Simulation summary

zinc-blende GaAs (space group F-43m), interstitial Li, charge +1, atom: Li with 4 As at 2.50 Å and 6 Ga at 2.89 Å, part of the defect / PBEsol ΔSCF on r2SCAN geometries (remark: such values missed their lab check, which had only other elements; one k-point can split like atoms by about 0.3 eV; less sure, as charge may have moved towards the hole) / Li 1s BE shift referenced to the lithium-on-gallium defect with charge -2 2.76 eV
quartz (SiO2) (space group P3221, No. 154), C_Si–Li_i pair, charge -1, atom: Li with 3 O at 1.74 to 2.32 Å, part of the defect / PBEsol ΔSCF on r2SCAN geometries (remark: such values missed their lab check, which had only other elements) / Li 1s BE shift referenced to the Li_i defect with charge +1 -4.13 eV
InGaZnO4 (indium gallium zinc oxide) (space group P2/m, No. 10), Li_Zn–W_In pair, Ga and Zn ordered in rows, charge +2, on the In site with 6 O at 2.15 to 2.21 Å, atom: Li with 5 O at 1.95 to 2.22 Å, part of the defect / PBEsol ΔSCF on r2SCAN geometries (remark: such values missed their lab check, which had only other elements) / Li 1s BE shift referenced to the lithium-on-zinc defect with charge -1 0.91 eV
β-Ga2O3, Li_i, charge +1, atom: Li with 4 O at 1.75 to 2.24 Å and 4 Ga at 2.30 to 2.61 Å, part of the defect / HSE06 ΔSCF on r2SCAN geometries (remark: such values missed their lab check, which had only other elements) / Li 1s BE shift referenced to the lithium-on-gallium defect with charge -2 2.19 eV